Calculated properties

Crystal & Symmetry & Case & Theory & Remark & A_iso(⁶⁹Ga) [MHz] & Axial hyperfine coupling constant b of ⁶⁹Ga (with A∥ = a + 2b) [MHz] \\
\hline
wurtzite GaN & P63mc & Al on Ga's site next to Mn on Ga's site, charge -1, spin 5/2, about C1 symmetry, nucleus: Ga with 4 N at 1.90 to 1.96 Å, 3.18 Å from the atom with the most spin & HSE06 & the isotropic part lacks core polarization & 8.62 & 0.55 \\
beta-Ga2O3 & C2/m & Mo on Ga's site, charge +2, spin 1/2, on the Ga site with 6 O at a mean 2.00 Å, about Cs symmetry, nucleus: Ga with 4 O at 1.82 to 1.91 Å, 3.52 Å from the atom with the most spin, mean of 2 alike & PBEsol on HSE06 geometries & the isotropic part lacks core polarization & 12.5 & 0.85 \\
zinc-blende GaAs & F-43m & Ga on As's site next to N on As's site, charge -1, spin 1/2, about C1 symmetry, nucleus: Ga with 3 As at 2.44 to 2.48 Å and 1 Ga at 2.50 Å, 2.5 Å from the atom with the most spin & PBEsol on HSE06 geometries & the isotropic part lacks core polarization & 377 & 43.0 \\